DFT results

- NH<sub>3</sub> on clean Si(111)-(2×2) with adatoms and rest atoms, molecularly adsorbed at 0.65 per nm²: r2SCAN+rVV10 d<sub>min</sub>(N_ads-Si_surf) 2.02 Å, largest Δr(N–H) upon adsorption 0.005 Å
- w-AlN, point defect Ru<sub>Al</sub>, most stable geometry for each charge state: DD-r2SCAN (remark: the spin is unsure; not checked against measurements) relaxation volume for q = -1, E<sub>F</sub> at the VBM 6.9 Å³, V<sub>rel</sub> (q = -1, E<sub>F</sub> = CBM) -0.2 Å³, linear strain dependence of the formation energy under in-plane biaxial tension on (001), defect charge -1, Fermi level pinned at the valence band edge -372 meV/%, strain sensitivity of the charged-state formation energy at the VBM, q = -1, uniaxial tensile stress along [100], signed per unit tensile strain -132 meV/%
- gaseous GeFBr2, name: dibromofluorogermyl radical: PBE0-D3(BJ)//ωB97X-D3(BJ) (remark: not checked against measurements) ionisation energy (vertical) 9.60 eV, adiabatic ionisation potential (AIP) 8.58 eV, vertical electron affinity 2.91 eV, EA_ad 3.73 eV, vertical photodetachment energy of the anion 4.24 eV
- Ru-doped Σ5 (210)[001] symmetric tilt grain boundary of bcc Mo, substitutional at a Mo site 0.3 Å from the GB plane, one solute per 0.89 nm²: DFT (r2SCAN) (remark: this method missed its lab check) energy of the segregated solute minus that of the solute on a substitutional site in bulk Mo -0.97 eV
- Ti-doped monoclinic HfO<sub>2</sub> (P21/c) with 6.25% of cation sites substituted, in-plane lattice fixed to the polar phase's (001) plane at -1% biaxial strain, most stable orientation of this phase, one Hf<sub>30</sub>Ti<sub>2</sub>O<sub>64</sub> special quasirandom structure: DFT (r2SCAN) (remark: not checked against measurements) smallest pseudocubic lattice constant 4.961 Å, intermediate pseudo-cubic cell parameter 5.190 Å, longest pseudocubic lattice parameter 5.300 Å
- gaseous HfCl3(OiPr), name: trichloro(isopropoxo)hafnium: binary-encounter-Bethe (BEB) theory on Hartree-Fock orbitals with an ωB97M-V threshold (remark: not checked against measurements; Hartree-Fock's electronic state may differ from DFT's) maximum total electron-impact ionization cross section 21.7 Å², electron energy at the ionization cross section maximum 76 eV
- α-cristobalite SiO2(101) with 4.9 Si-H per nm², etch step (*O)3SiH + HF(g) + HF(g) → (*O)3SiF + HF(g) + H2(g) (HF replacing H, with a second HF as the proton's relay), 1.63 nm² slab model: transition-state theory on HSE06-D3(BJ)//r2SCAN+rVV10 with a ωB97M-V cluster correction (remark: r2SCAN+rVV10 missed its lab check on barriers) log10 of the rate constant in s⁻¹ for reaction from the adsorbed state at 25 °C -13.8, log10 of the rate constant in s⁻¹ for reaction from the adsorbed state at 250 °C -3.0, log10 of the rate constant in s⁻¹ for reaction from the adsorbed state at 600 °C 2.7
- low-density a-InGaZnO<sub>4</sub> model with ρ = 5.24 g·cm⁻³, In atom (neighbours O at 2.02, 2.06, 2.15, 2.15 and 2.34 Å; nearest metal Ga at 3.11 Å; 4.47 Å from the defect) at an O vacancy (charge +1; the missing O was bonded to 1 Ga and 3 Zn; nearest metals Ga at 1.8 Å, Zn at 2.5 Å, Zn at 2.5 Å, Zn at 2.7 Å and Zn at 3.7 Å): HSE06 on r2SCAN geometries (remark: not checked against measurements; a learned potential made the glass; this method's Ga and In couplings were 30 to 70% too small in two measured radicals; the isotropic part lacks core polarization; this form is never the stable one in HSE06) isotropic ¹¹⁵In HFCC 66.8 MHz, smallest-magnitude eigenvalue of the In-115 hyperfine matrix 63.0 MHz, ¹¹⁵In HFCC (intermediate-magnitude principal component) 63.3 MHz, ¹¹⁵In hyperfine coupling tensor principal component (largest in magnitude) 74.2 MHz